Simulation summary

[r2SCAN] Co8PdS8 in Fm-3m (remark: The state that began with all its spins parallel has lost its moments, and lies 3.9 meV per spin above this order in r2SCAN, which is far less than parallel spins do in the model. So its spins don't follow the model, and none of these values can be relied on): Curie Weiss temperature = -451 K
[r2SCAN with HSE06 band edges] ilmenite-type ZnGeO3 in R-3, rhombohedral, v_Zn (remark: further charges may be stable): zero phonon line (electron capture at charge -1) = 2.87 eV, relaxation energy (electron capture at charge -1) = 1.18 eV, mean phonon energy (electron capture at charge -1) = 61 meV, lower bound on the Huang Rhys factor (electron capture at charge -1) = 19.4, classical barrier to nonradiative capture (electron capture at charge -1) = 0.61 eV, emission peak if radiative (electron capture at charge -1) = 1.69 eV
[r2SCAN with HSE06 band edges] ordered Ga0.5Al0.5N in P3m1, trigonal, Al_i, at the chemical potential limit most favorable to the defect (remark: further charges may be stable): formation energy with Fermi level at valence band top (charge +2) = 3.06 eV, formation energy with Fermi level at valence band top (charge +1) = 5.28 eV
[r2SCAN] BaAu2In2 in I4/mmm, 197Au Mössbauer spectrum: quadrupole splitting (Au) = -0.94 mm/s, field gradient Vzz (Au) = -8.89 ×10²¹ V/m², field gradient's asymmetry (Au) = 0.00
[r2SCAN + SOC] Ca3BiAs in Pmmn, orthorhombic, p-type carriers (remark: The undoped crystal's own electrons and holes change the coefficient by 10 μV/K or more up to 10¹⁹ per cm³ at 900 K, and the second set's often at heavier doping and lower temperature too. Those values, of which some even have their sign reversed, hang on the gap, and on giving electrons and holes the same relaxation time. r2SCAN usually makes a gap too narrow. HSE06 gives these bands a gap of 0.90 eV): Seebeck coefficient at 900 K (doping 1e+18 per cm³) = -4 μV/K
[r2SCAN] K2Al2Sb2O7 in P-3m1, trigonal, 300 K: median lifetime (heat carriers along the worst direction) = 4.4 ps
[HSE06 + SOC] SnSe3 in P21/m, monoclinic: undoped Seebeck coefficient (third, 600 K) = 3 μV/K
[r2SCAN + SOC] CsGdO2 in R-3m: magnetic anisotropy constant = 0.063 MJ/m³, magnetic anisotropy energy = 0.030 meV per magnetic atom
[r2SCAN] HgVSbI6 in P312, trigonal: Curie Weiss temperature = 41 K
[r2SCAN + SOC] ScCo5Zn7 in Imm2, orthorhombic: magnetic anisotropy constant = 0.53 MJ/m³, magnetic anisotropy energy = 0.11 meV per magnetic atom, magnetic anisotropy field = 2.6 T, magnetic hardness parameter = 1.62, bound on the energy product = 50 kJ/m³
[r2SCAN+rVV10 with HSE06 band edges] rhombohedral Al4C3(0001)/monoclinic Bi2O3(010) interface (remark: this method missed its lab check): conduction offset (film less substrate) = 0.42 eV
[r2SCAN] MoIr2Si3 in Pmc21, orthorhombic: field gradient's asymmetry (Mo) = 0.94
[r2SCAN + SOC] 2H-VTe2 in P63/mmc, hexagonal: orbital moments (spins along c, Te) = 0.010 μB, orbital moments (spins along a, V) = 0.016 μB, orbital moments (spins along a, Te) = 0.015 μB
[r2SCAN+rVV10] film of orthorhombic PtGe2(101) on cubic CoSi2(111) (remark: the work of separation and contact potential missed their lab checks): contact potential = -0.63 eV
[HSE06] Nb2Br8Cl in P-1: calculated least direct gap = 0.71 eV
[HSE06 + SOC] AgCu2VSe4 in P-42m, electrons: Seebeck coefficient at 600 K (doping 1e+18 per cm³) = -782 μV/K, Seebeck coefficient at 600 K (doping 1e+19 per cm³) = -584 μV/K, Seebeck coefficient at 600 K (doping 1e+20 per cm³) = -388 μV/K, Seebeck coefficient at 600 K (doping 1e+21 per cm³) = -202 μV/K